Simulation summary

Q: What does SevenNet-l3i5 (machine-learned potential) give for cubic V3TiN4 (space group Pm-3m, cubic) (remark: doubtful: the cell and its end members may not have kept one structure)?
A: The energy relative to the composition-weighted average of TiN and VN in their Fm-3m forms is 14.35 meV/atom.